Task: estimate the PBEsol+D3 result for N substituting for O in Bi2O2Se (I4/mmm) (1 in 10).
Answer: highest spin magnetic moment among all atomic sites 0.198 μB

Q: What does r²SCAN give for a TaFeO4(0 0 1) slab (P21/c) (5.1-Å-thick slab) (remark: not the ground state)?
A: The highest spin magnetic moment among all atomic sites is 4.067 μB.

Q: What does r²SCAN give for a neutral Y-site vacancy (site 2 of 2) in AlScYN3 (P1) (24-atom supercell) (remark: doubtful)?
A: The highest spin magnetic moment among all atomic sites is 0.465 μB.

Q: What does PBE give for Co4NbTa (F-43m) (remark: doubtful)?
A: The highest spin magnetic moment among all atomic sites is 0.242 μB.